Simulation summary

Task: estimate the r2SCAN on HSE06 geometries result for a cobalt dopant on an aluminum site in α-aluminium oxide (charge +1, spin 1/2, about C3 symmetry, nucleus: O with 3 Al at 1.88 to 2.01 Å and 1 Co at 1.90 Å, 1.9 Å from the atom with the most spin, mean of 3 alike) (remark: in a test radical the isotropic part was over 25% off the all-electron value).
Answer: ¹⁷O isotropic hyperfine coupling constant 1.10 MHz and electron–nuclear dipolar coupling constant T for ¹⁷O (A∥ = A_iso + 2T) 3.73 MHz

Task: estimate the DD-PBE0 on HSE06 geometries result for C on O's site next to Si on Zr's site in monoclinic ZrO2 (P21/c) (charge +1, spin 1/2, on the O site with 4 Zr at a mean 2.21 Å, about C1 symmetry, nucleus: O with 1 Si at 1.65 Å and 2 Zr at 2.13 to 2.20 Å, 2.68 Å from the atom with the most spin) (remark: this charge is never the stable one).
Answer: ¹⁷O isotropic hyperfine coupling constant -4.15 MHz, electron–nuclear dipolar coupling constant T for ¹⁷O (A∥ = A_iso + 2T) -1.57 MHz, ¹⁷O quadrupolar coupling constant CQ -3.00 MHz and atomic spin population (Voronoi partitioning) 0.010 electrons

Task: estimate the HSE06 hybrid DFT result for interstitial O next to interstitial O in HfO2 (Pca21) (charge +1, spin 1/2, about C1 symmetry, nucleus: O with 1 O at 1.32 Å and 3 Hf at 2.15 to 2.80 Å, part of the defect, 1.32 Å from the atom with the most spin) (remark: this charge is never the stable one; the electron may be partly the host's own).
Answer: ¹⁷O isotropic hyperfine coupling constant -30.5 MHz, electron–nuclear dipolar coupling constant T for ¹⁷O (A∥ = A_iso + 2T) -59.0 MHz, ¹⁷O quadrupolar coupling constant CQ -15.0 MHz, η_EFG 0.53, atomic spin population (Voronoi partitioning) 0.319 electrons and atomic s spin population ρs (PAW sphere) 0.005 electrons

Task: estimate the DD-PBE0 on HSE06 geometries result for a phosphorus–vacancy defect pair (P_{Si}–V_{Zr}) in zircon-type ZrSiO4 (charge 0, spin 1/2, about C1 symmetry, nucleus: O with 1 Si at 1.63 Å and 2 Zr at 2.13 to 2.33 Å, 2.76 Å from the atom with the most spin) (remark: this charge is never the stable one).
Answer: ¹⁷O isotropic hyperfine coupling constant -6.22 MHz, electron–nuclear dipolar coupling constant T for ¹⁷O (A∥ = A_iso + 2T) -5.44 MHz and atomic spin population (Voronoi partitioning) 0.028 electrons

Task: estimate the DD-PBE0 on HSE06 geometries result for a carbon–strontium defect pair (C_{O}–Sr_{Hf}) in hafnium zirconate (Pc, #7) (polar orthorhombic phase, Hf and Zr in alternate (001) planes, charge +1, spin 1/2, on the O site with 2 Hf and 2 Zr at a mean 2.19 Å, about C1 symmetry, nucleus: O with 1 Hf at 2.06 Å, 2 Zr at 2.11 to 2.26 Å and 1 Sr at 2.45 Å, 2.78 Å from the atom with the most spin) (remark: this charge is never the stable one).
Answer: ¹⁷O isotropic hyperfine coupling constant -15.5 MHz, electron–nuclear dipolar coupling constant T for ¹⁷O (A∥ = A_iso + 2T) -5.21 MHz and atomic spin population (Voronoi partitioning) 0.036 electrons

Q: What does DD-PBE0 on HSE06 geometries give for a bismuth dopant on an yttrium site in cubic yttrium(III) oxide (charge -1, spin 1/2, on the Y site with 6 O at a mean 2.28 Å, about C3 symmetry, nucleus: O with 3 Y at 2.19 to 2.28 Å, 2.61 Å from the atom with the most spin, mean of 3 alike) (remark: this charge is never the stable one)?
A: The ¹⁷O isotropic hyperfine coupling constant is -31.5 MHz, the electron–nuclear dipolar coupling constant T for ¹⁷O (A∥ = A_iso + 2T) is -5.50 MHz, the ¹⁷O quadrupolar coupling constant CQ is -1.85 MHz and the atomic spin population (Voronoi partitioning) is 0.049 electrons.

Task: estimate the HSE06 hybrid DFT result for a nitrogen–nitrogen defect pair (N_{O}–N_{O}) in hexagonal lanthanum(III) oxide (P-3m1, #164) (charge +3, spin 1/2, on the O site with 4 La at a mean 2.39 Å and the O site with 4 La at a mean 2.39 Å, about Ci symmetry, nucleus: O with 4 La at 2.37 to 2.45 Å, 2.86 Å from the atom with the most spin, mean of 2 alike).
Answer: ¹⁷O isotropic hyperfine coupling constant -3.01 MHz, electron–nuclear dipolar coupling constant T for ¹⁷O (A∥ = A_iso + 2T) -1.83 MHz, ¹⁷O quadrupolar coupling constant CQ -0.52 MHz, η_EFG 0.68, atomic spin population (Voronoi partitioning) 0.012 electrons and Np↑ − Np↓ in the atom's PAW sphere 0.008 electrons

Task: estimate the PBEsol on HSE06 geometries result for Y on Ge's site next to Y on Ge's site in α-quartz GeO2 (P3121) (charge -1, spin 1/2, about C1 symmetry, nucleus: O with 2 Ge at 1.77 to 1.93 Å and 1 Y at 2.37 Å, part of the defect, 2.42 Å from the atom with the most spin) (remark: this charge is never the stable one).
Answer: ¹⁷O isotropic hyperfine coupling constant -3.57 MHz, electron–nuclear dipolar coupling constant T for ¹⁷O (A∥ = A_iso + 2T) -13.3 MHz and atomic spin population (Voronoi partitioning) 0.076 electrons

Q: What does PBEsol on HSE06 geometries give for Pb on Si's site in alpha-quartz SiO2 (P3221) (charge -1, spin 1/2, about C1 symmetry, nucleus: O with 1 Si at 1.58 Å and 1 Pb at 2.10 Å, 2.1 Å from the atom with the most spin)?
A: The ¹⁷O isotropic hyperfine coupling constant is -63.9 MHz, the electron–nuclear dipolar coupling constant T for ¹⁷O (A∥ = A_iso + 2T) is -17.3 MHz, the ¹⁷O quadrupolar coupling constant CQ is -3.95 MHz and the atomic spin population (Voronoi partitioning) is 0.108 electrons.

Q: What does r2SCAN on HSE06 geometries give for B on Mg's site next to Ti on Mg's site in MgO (Fm-3m) (charge +2, spin 1/2, about C1 symmetry, nucleus: O with 1 Ti at 1.97 Å and 4 Mg at 2.03 to 2.12 Å, 1.97 Å from the atom with the most spin) (remark: in a test radical the isotropic part was over 25% off the all-electron value)?
A: The ¹⁷O isotropic hyperfine coupling constant is 2.97 MHz and the electron–nuclear dipolar coupling constant T for ¹⁷O (A∥ = A_iso + 2T) is -1.11 MHz.

Task: estimate the r2SCAN on HSE06 geometries result for a nitrogen–titanium defect pair (N_{O}–Ti_{Hf}) in zircon-type hafnium orthosilicate (charge 0, spin 1/2, about Cs symmetry, nucleus: O with 1 Si at 1.62 Å, 1 Hf at 2.09 Å and 1 Ti at 2.26 Å, 2.75 Å from the atom with the most spin, mean of 2 alike) (remark: in a test radical the isotropic part was over 25% off the all-electron value).
Answer: ¹⁷O isotropic hyperfine coupling constant -4.51 MHz and electron–nuclear dipolar coupling constant T for ¹⁷O (A∥ = A_iso + 2T) -2.73 MHz

Task: estimate the PBEsol on HSE06 geometries result for Ag on Zn's site next to N on O's site in wurtzite ZnO (P63mc) (charge +1, spin 1/2, about Cs symmetry, nucleus: O with 1 N at 1.27 Å and 2 Zn at 2.10 Å, 1.27 Å from the atom with the most spin) (remark: this charge is never the stable one; the ground state is unsure).
Answer: ¹⁷O isotropic hyperfine coupling constant -11.6 MHz, electron–nuclear dipolar coupling constant T for ¹⁷O (A∥ = A_iso + 2T) 24.3 MHz, ¹⁷O quadrupolar coupling constant CQ -7.72 MHz and atomic spin population (Voronoi partitioning) 0.265 electrons

Task: estimate the r2SCAN on HSE06 geometries result for a nickel dopant on a titanium site in tetragonal strontium titanium oxide (I4/mcm, #140) (charge -1, spin 1/2, about C1 symmetry, nucleus: O with 1 Ti at 1.84 Å, 1 Ni at 2.05 Å and 4 Sr at 2.66 to 2.76 Å, 2.05 Å from the atom with the most spin, mean of 2 alike) (remark: some of the distortion may be the host's own; in a test radical the isotropic part was over 25% off the all-electron value).
Answer: ¹⁷O isotropic hyperfine coupling constant -67.9 MHz and electron–nuclear dipolar coupling constant T for ¹⁷O (A∥ = A_iso + 2T) -13.1 MHz

Q: What does DD-PBE0 on HSE06 geometries give for Co on Ti's site in rutile TiO2 (P42/mnm) (charge -2, spin 3/2, about D2h symmetry, nucleus: O with 3 Ti at 1.95 to 1.97 Å, 4.53 Å from the atom with the most spin, mean of 2 alike)?
A: The ¹⁷O isotropic hyperfine coupling constant is -0.21 MHz, the electron–nuclear dipolar coupling constant T for ¹⁷O (A∥ = A_iso + 2T) is -0.20 MHz, the ¹⁷O quadrupolar coupling constant CQ is 1.34 MHz and the atomic spin population (Voronoi partitioning) is 0.002 electrons.